{"formula": "SnNi2Se3", "sg": "P-3m1", "case": "(0001) surface, 5.1 Å film", "xc": "r2SCAN meta-GGA", "γ_surf [J m-2]": 0.30}
{"formula": "CsH2I", "sg": "Pmmn", "xc": "r²SCAN+rVV10", "electron band mass [mₑ]": 1.16}